| compound | symmetry | functional | absorption cross section per particle volume (C_abs/V) for a small sphere immersed in water, 400 to 700 nm [μm²/μm³] | absorption cross section per particle volume (C_abs/V) for a small sphere immersed in water, 700 to 1350 nm [μm²/μm³] |
|---|---|---|---|---|
| AgHf4S8 | F-43m | DFT-r2SCAN | 5.1 | 2.4 |
| Ag4MgCa | P6/mmm, no. 191 | DFT-r2SCAN | 44 | 2.3 |
| CrAlPt2O8 | Immm, no. 71 | DFT-r2SCAN | 6.9 | 9.0 |
| Rh5Mg2GeB2 | P4/mbm, no. 127 | DFT-r2SCAN | 15 | 6.2 |